Calculated properties

When a substrate-free GeO$_{2}$ film (tetragonal rutile, P42/mnm) with (101) orientation and 6 layers of cations (2×1 supercell, 2 H$_{2}$O adsorbed on each surface per 46 Å² cell) is calculated with PBEsol on r2SCAN+rVV10 geometries (remark: the same calculation in r2SCAN+rVV10 missed its lab check), the surface energy γ (mean of both faces, relative to the crystal and free H2O at 0 K) is 0.41 J/m^2 and the total-energy change on adsorption per H$_{2}$O added to the pristine slab (negative if stabilizing) is -1.724 eV. When an O atom (bonded to 1 Ga and 2 Zn; 2.91 Å from the defect) at interstitial H (charge -1; as H on metal; nearest metals Zn at 1.6 Å, Zn at 1.6 Å, Zn at 2.6 Å, Zn at 2.8 Å and Zn at 3.5 Å) in amorphous Ga-Zn-O with Ga:Zn = 1:2 is calculated with DFT-r2SCAN (remark: not checked against measurements; a learned potential made the glass; usually not the lowest form at this charge; includes a lasting rearrangement of the glass; without the cell's charged background, about 0.2 eV higher per unit of positive charge; with the core hole its sign may differ), the O 1s binding energy shift in the initial-state approximation, relative to the O mean in the pristine film is -0.58 eV and the initial-state chemical shift of the O 1s XPS binding energy from the same atom's defect-free value is 0.01 eV. We ran LC-ωPBE-D3(BJ)/SMD//B3LYP-D4 on the aqueous cleavage of the Hf-O bond of Hf(OH)3-OSi(OH)3 (a cluster model of a silicate of Hf) by water (3 further explicit waters, in pure water, hydrolysis) (remark: this method missed its lab check; includes the metal's uptake of water; the metal may hold too few waters; forms with a further bridge, which can be much lower, were left out) and found that its ΔG(separated reactants → reactant complex) at 25 °C is -38.1 kJ mol⁻¹, its Gibbs free energy of activation for Hf–O bond cleavage at 25 °C relative to the separated reactants is 11.4 kJ mol⁻¹ and its G$_{rel}$ of the product complex (25 °C, reference: infinitely separated reactants) is -21.8 kJ mol⁻¹. We ran transition-state theory on rev-vdW-DF2//r2SCAN+rVV10 on the reaction N-H* + WF6 → N-WF5* + HF at a full inhibitor layer of acetic acid (bound by AcOH + NH2* → C2H3O2* + NH3; 4.3 per nm²) on NH$_{2}$/NH-terminated amorphous Si$_{3}$N$_{4}$ (4.3 NH$_{2}$/nm², 4.3 NH/nm²) (1.16 nm² periodic slab, gas held at 10 Pa) (remark: not checked against measurements; its edge-sharing tetrahedra may be unusually reactive; one patch of a glass that a learned potential made; the slab has a lower form; with estimated vibrations) and found that its log10 of the site-normalized net reaction rate in s⁻¹ at 250 °C, with competing channels neglected is -9.2, its log10 of the site-normalized net reaction rate in s⁻¹ at 400 °C, with competing channels neglected is -7.2 and its log10 of the site-normalized net reaction rate in s⁻¹ at 550 °C, with competing channels neglected is -5.9. We ran r2SCAN-D4//rev-vdW-DF2 on solid Pb(C9H10NS2)2 (C9H10NS2 has SMILES CN(Cc1ccccc1)C(=S)[S-]) (molecular solid crystallizing in P2/c, primitive cell containing 2 formula units) (remark: the same calculation in rev-vdW-DF2 missed its lab check on differences between like compounds) and found that its electronic sublimation energy (no vibrational corrections) is 196.9 kJ mol⁻¹, its heat of sublimation at 298 K (approximated as static energy − 2RT) is 191.9 kJ mol⁻¹ and its D4 term of the sublimation energy excluding zero-point and thermal effects is 110.3 kJ mol⁻¹. When interstitial N in HfZrO4 (Pc) (an ordered alloy, in its lowest form at each charge) is calculated with DFT-r2SCAN (remark: not checked against measurements), the relaxation volume in charge state 0 is 7.3 Å^3. We ran DFT-r2SCAN on As on O's site in bixbyite In2O3 (Ia-3) (charge +1) and found that its QTAIM charge of a single In atom 3.3 Å away from the defect centre is 1.94 e, its QTAIM charge of a single In atom 3.4 Å away from the defect centre is 1.93 e, its mean Bader charge on 2 O atoms at 3.4 Å from the defect centre is -1.27 e, its mean Bader charge on 3 O atoms at 3.5 Å from the defect centre is -1.28 e, its QTAIM charge of a single In atom 3.5 Å away from the defect centre is 1.93 e and its QTAIM charge of a single O atom 3.9 Å away from the defect centre is -1.27 e. When the decomposition of surface-bound SiF$_{4}$ to surface-bound SiF$_{3}$ and fluorine adatom on Mo(321) is calculated with rev-vdW-DF2 (remark: this method missed its lab check; the saddle is mainly another motion than the bond's breaking), the activation energy from the adsorbed reactant is 0.13 eV and the energy of the activated complex relative to the reactant in the gas phase is -0.15 eV. When the third intermediate in the aqueous cleavage of the Ge-O bond of Ge(OH)3-OSiH3 (a cluster model of SiGe's oxide) by water (3 further explicit waters, in pure water, associative path; at this point: adduct) is calculated with ωB97M-V/SMD//B3LYP-D4, the WBI of the Ge–O bond to the leaving group is 0.36, the IAO atomic charge at the Ge centre is 1.74 e and the leaving-oxygen IAO charge is -0.84 e. We ran vdW-DF2 on SiMe2Cl2 adsorbed on Ru(0001), with a quarter layer of O in hcp hollows (2×2) (molecularly adsorbed at 0.99 per nm²) (remark: not checked against measurements; at best metastable, as a reacted form is lower in r2SCAN+rVV10) and found that its adsorption energy (negative if bound) is -0.62 eV. We ran rev-vdW-DF2 on the reaction AlH3(N(CH3)3)* → AlH3* + N(CH3)3* on Al-terminated θ-CuAl2(001) precovered with 8.2 Cl per nm² (in-plane cell area 1.46 nm²) (remark: this method missed its lab check on clean surfaces' barriers; the surface itself rearranges; any barrier to entering the layer is left out; no saddle, and the path may rise further) and found that its top of the proposed energy profile, with the gas-phase reactant as the zero of energy is -0.67 eV. We ran HISS on interstitial O in amorphous In-Ga-Zn oxide (In:Ga:Zn = 2:1:3) (at a site where it rests at charge 0 as a peroxide ion, with O bonded to Zn at 1.95 Å, Zn at 2.13 Å, In at 2.24 Å, and O bonded to Zn at 2.02 Å, Ga at 2.16 Å, Zn at 2.47 Å, Fermi level at the conduction band minimum, against ½O2) (remark: a learned potential made the glass; not checked against measurements, and a related check on crystals missed; one site in one model; includes a lasting rearrangement of the glass) and found that its defect formation energy E^f[X^q] for q = -2 is -1.13 eV. We ran r2SCAN+rVV10 on the reaction GeH4(g) + H* → GeH3* + H2(g) (exchange with a surface group; the molecule's Ge atom gives one of its own H atoms to the leaving group, and takes the surface's) at a surface Si atom on H-covered Si$_{0.5}$Ge$_{0.5}$(001)-2×1, coherently strained to Si (−2.0% in-plane strain) (A = 2.36 nm² per surface cell) (remark: not checked against measurements; a lower path may exist; one random arrangement of the alloy) and found that its transition-state energy relative to the adsorbed state is 2.08 eV, its ΔE‡ measured from the infinitely separated reactants is 1.88 eV, its barrier for the back reaction of the adsorbed products is 2.21 eV and its E$_{a}$,overall incl. desorption (largest energy increase from any state to a later one) is 2.08 eV. We ran scalar-relativistic LDA on a two-atom system of uncharged Cr and Kr in free space (lowest electronic state found, relative to the separated-atom limit) (remark: not checked against measurements) and found that its E$_{int}$ at R = 0.25 Å is 9053.4 eV, its E$_{int}$ at R = 0.3 Å is 5944.5 eV, its E$_{int}$ at R = 0.35 Å is 4078.5 eV, its E$_{int}$ at R = 0.4 Å is 2777.1 eV, its E$_{int}$ at R = 0.45 Å is 1955.9 eV and its E$_{int}$ at R = 0.5 Å is 1425.8 eV. We ran BEEF-vdW on rescaled rev-vdW-DF2 geometries on one carbon atom incorporated on the titanium sublattice of C54-type TiSi$_{2}$ at 1.8 Å below the silicon-terminated (111) face (unit cell with a < b < c, C leaves the site during geometry optimization) (remark: the same calculation in rev-vdW-DF2 missed its lab check on pure metals; the clean surface is partly reconstructed; reference state: metastable, as a structure with a displaced host atom lies lower) and found that its E$_{seg}$ (vs. equivalent site 4.7 Å deep, negative when this site is preferred) is -1.19 eV. When a free-standing 0.68 nm thick (110) film of molybdenum disilicide (I4/mmm) (3 atomic layers thick, top surface covered by an ordered nitrogen overlayer at 5.6 atoms nm⁻², T = 300 K, current ∥ [1-10]) is calculated with PBEsol on rescaled r2SCAN geometries (remark: not checked against measurements), the width-normalized ballistic conductance at ΔE$_{F}$ = -0.2 eV is 4.28 G₀/nm, the width-normalized ballistic conductance at ΔE$_{F}$ = -0.1 eV is 3.78 G₀/nm, the width-normalized ballistic conductance at ΔE$_{F}$ = +0.1 eV is 2.98 G₀/nm and the width-normalized ballistic conductance at ΔE$_{F}$ = +0.2 eV is 2.53 G₀/nm. We ran DFT-r2SCAN on an In atom (neighbours O at 2.05, 2.08, 2.10, 2.18 and 2.63 Å; nearest metal Zn at 2.89 Å; 2.15 Å from the defect) at an O vacancy (charge +1; the missing O was bonded to 2 In and 1 Zn; nearest metals Zn at 1.7 Å, In at 2.1 Å, In at 2.1 Å, Zn at 2.9 Å and Zn at 3.2 Å) in amorphous In-Zn oxide (In:Zn = 1:2) (remark: not checked against measurements; a learned potential made the glass; this method's Ga and In couplings were 30 to 70% too small in two measured radicals; the isotropic part lacks core polarization; this form is never the stable one in HSE06) and found that its a$_{iso}$(¹¹⁵In) is 81.0 MHz, its smallest-magnitude principal value of the ¹¹⁵In hyperfine tensor is 59.0 MHz, its intermediate-magnitude principal value of the ¹¹⁵In hyperfine tensor is 67.0 MHz and its ¹¹⁵In hyperfine coupling tensor principal component (largest in magnitude) is 116 MHz. When AlBrI$_{3}$* → AlI$_{3}$* + Br* on the Al-terminated Al$_{3}$Ti(110) surface is calculated with rev-vdW-DF2 (remark: this method missed its lab check), the activation energy from the adsorbed reactant is 0.91 eV. We ran r2SCAN-D4//rev-vdW-DF2 on the sublimation 1/2 Zn2(S2CNEt2)4(s) → ZnC10H20N2S4(g) (molecular solid crystallizing in P21/c, primitive cell containing 2 formula units) (remark: the same calculation in rev-vdW-DF2 missed its lab check on differences between like compounds) and found that its electronic sublimation energy (no vibrational corrections) is 145.7 kJ mol⁻¹ and its molar sublimation enthalpy Δ_subH_m(298 K) is 142.0 kJ mol⁻¹. When NbCl$_{3}$ on Si-terminated NbSi$_{2}$(10-12) is calculated with r2SCAN+rVV10//rev-vdW-DF2 (remark: the same calculation in rev-vdW-DF2 missed its lab check on binding energies; the surface itself rearranges), the ΔG$_{ads}$ (harmonic approximation, 200 °C, 10 Pa) is -2.86 eV, the ΔG$_{ads}$ (harmonic approximation, 300 °C, 10 Pa) is -2.56 eV and the ΔG$_{ads}$ (harmonic approximation, 400 °C, 10 Pa) is -2.26 eV. We ran DFT-r2SCAN on an O atom (bonded to 3 In and 1 Zn; 2.64 Å from the defect) at an O vacancy holding one H (charge +1; as H on metal; the missing O was bonded to 4 In and 1 Zn; nearest metals Zn at 1.9 Å, In at 2.4 Å, In at 2.6 Å, In at 2.8 Å and In at 2.8 Å) in amorphous In-Zn-O with In:Zn = 5:1 (remark: such values missed their lab check; a learned potential made the glass) and found that its C_Q (e²qQ/h) of ¹⁷O is -1.84 MHz and its electric field gradient asymmetry parameter is 0.70. We ran r2SCAN on r2SCAN+rVV10 geometries on the reaction Si-C + NH3 → Si-NH2 + H-C of one molecule with one Si-C bond in amorphous silicon oxycarbide with 9% C and no H (modelled as Si42C10O64) (at one 1.97 Å bond picked as typical, with the attacked Si bonded to 3 O and 1 C, and the leaving C to 4 Si at angles of 100°, 110° and 111° to the bond) (remark: not checked against measurements; the glass is a bond-switching model; other bonds change too) and found that its pre-reaction complex (PRC) formation energy from the free gas molecule and the empty glass host is 1.67 eV. We ran rev-vdW-DF2 on the band of the Si-Si stretch of SiH3 bonded to Si (mixed with the motion of the slab's own bonds; Si-Si stretch of SiH2 bonded to two Si; one mode per cell) at the reacting site before the step Si2H5* → SiH* + SiH4(g) (at two bonded surface atoms (Si-Si2H5 and Si-H)) on Si(110) with adsorbed H covering the rest of the surface (in-plane cell area of 1.3 nm²) (remark: less sure, as it couples to atoms that were held) and found that its ν̃_harm is 398 1/cm. We ran r2SCAN-D4//ωB97X-D3(BJ) on the gas-phase dissociative ionization e⁻ + VCl3(OEt) → VCl3 + OEt⁺ (rearranged) + 2 e⁻ (remark: not checked against measurements) and found that its E$_{th}$ (thermochemical, 0 K) is 9.95 eV. We ran PBEsol ΔSCF on r2SCAN+rVV10 geometries on a surface O atom (bonded to 2 Al, and to Si of the adsorbate; accepting an H bond from O; 0.1 Å above the adsorbate-free surface's top heavy atom) beside the adsorbed product of the step O-H* + SiH(NMe2)3 → O-SiH(NMe2)2* + HNMe2 on hydroxylated α-Al$_{2}$O$_{3}$(0001) slab carrying 15.3 bridging OH groups per square nanometer of surface (surface coverage 0.73 nm⁻²) (remark: its lab check passed, but had no case like this; the product may have lower forms) and found that its O 1s core ionization energy (relative to the vacuum level of the surface with no adsorbate, calibrated using one experimental peak) is 535.17 eV and its O 1s binding energy shift relative to the substrate peak is 0.83 eV. When the perovskite polymorph of KTaO$_{3}$ ((001) film at +2% biaxial strain, space group Amm2) is calculated with r2SCAN+rVV10 (remark: not checked against measurements), the effective number of nearest neighbors around Ta is 5.6, the maximum displacement d$_{max}$ of Ta from its ideal site is 0.14 Å and the maximum displacement d$_{max}$ of O from its ideal site is 0.02 Å. When an O atom (bonded to 3 In and 1 Zn at 1.98 to 2.41 Å) in InGaZnO$_{4}$ (amorphous, quench rate = 270 K/ps) (pristine, quenched model 6) is calculated with DFT-r2SCAN (remark: such values missed their lab check; a learned potential made the glass), the C_Q (e²qQ/h) of ¹⁷O is -2.41 MHz and the electric field gradient asymmetry parameter is 0.88. When a surface Si atom (bonded to 4 O, and to S of the adsorbate; 1.5 Å below the adsorbate-free surface's top heavy atom) beside intact adsorbed EtSH on dehydrated amorphous SiO$_{2}$ surface exposing strained silicon atoms and bearing 1.4 free OH groups per square nanometer (surface coverage 0.69 nm⁻²) is calculated with r2SCAN on r2SCAN+rVV10 geometries (remark: one small patch, and a learned potential made the glass; the surface is metastable, as it has a lower form; at best metastable, as a reacted form is lower), the Bader effective charge of silicon in the ground state is 3.16 e and the Bader charge on core-ionised Si, counting the hole's positive charge is 3.06 e. When trisilylamine adsorbed on hydroxylated wurtzite ZnO(10-10), with 3.0 terminal OH, 3.0 bridging OH and 3.0 H2O per nm² (molecularly adsorbed at 0.75 per nm²) is calculated with r2SCAN+rVV10 (remark: at best metastable, as a reacted form is lower in r2SCAN+rVV10), the closest nonbonded contact between adsorbate H and surface Zn is 2.61 Å and the largest Δd(Si-N) on adsorption is 0.010 Å. We ran r2SCAN+rVV10 on RuCp2 adsorbed on bare monoclinic ZrO2(-111) (molecularly adsorbed at 0.75 per nm²) and found that its E$_{def}$(surface) is 0.12 eV, its ΔE$_{def}$ of the adsorbate is 0.02 eV, its E$_{int}$ between the deformed adsorbate and surface is -1.06 eV and its nonlocal dispersion component of E$_{ads}$ is -0.51 eV. When a single Mo adatom on a 1-ML pseudomorphic Rh overlayer on Ir(111) is calculated with RPBE (remark: not checked against measurements; the added element's arrangement is assumed), the lowest-barrier direction's hop activation energy is 0.472 eV. We ran DD-r2SCAN on Ge on N's site in wurtzite GaN (P63mc) (net spin 1 μB at charge 0 and 0 μB at charge -1) and found that its (0/-1) acceptor level above the valence band is 2.07 eV and its (0/-1) acceptor level below the conduction band is 1.62 eV.